Calculated properties

Al8SbAs7 (space group F-43m), P on Sb's site, an ordered alloy by DFT-HSE06 -> single stable charge state of the dopant 0.00 e
zinc-blende CdTe, Be at the Cd position by r2SCAN+rVV10 with HSE06 band edges -> single stable charge state of the dopant 0.00 e
rock-salt PbSe, Pd interstitial defect by DFT-HSE06 (remark: a lower state may be missing; a further charge may be stable; this method missed its lab check) -> single stable charge state of the dopant 0.00 e
rhombohedral Bi2Se3, Rh at the Bi position by DFT-HSE06 (remark: this method missed its lab check) -> single stable charge state of the dopant 0.00 e